Calculated properties

Sr2Zn3Ga4Si (space group P-4m2), -0.8% biaxial strain in the (001) plane
functional: PET-MAD-S 1.6 (machine-learned potential)
volume: 19.8 Å³/atom